First-principles data

α-cristobalite SiO₂(101) with 4.9 ≡Si-OH per nm² (one OH per surface Si bearing it), etch step (*O)2(*S)SiF + H2O(g) → (*O)(*S)SiF(OH) + *OH (H2O breaking the Si-O back bond; S in place of one of the site's O neighbours), periodic surface cell, 1.63 nm² in area | ωB97M-V//r2SCAN+rVV10 with a CCSD(T) cluster correction (remark: not checked against measurements) | adsorption energy before reaction (negative if bound): -0.61 eV | reaction energy (from the separated reactants to the product): 0.43 eV
F-terminated Si(111) with one F per top-layer Si atom, etch step (*Si)3Si• + Br2(g) → (*Si)3SiBr + Br(g) (the dangling bond taking Br from Br2), periodic surface cell, 1.15 nm² in area | RPBE//r2SCAN+rVV10 (remark: not checked against measurements; without the halogen atom's spin-orbit coupling) | adsorption energy before reaction (negative if bound): 0.12 eV | reaction energy (from the separated reactants to the separated products): -1.01 eV | reaction energy (from the separated reactants to the adsorbed products, before desorption): -1.04 eV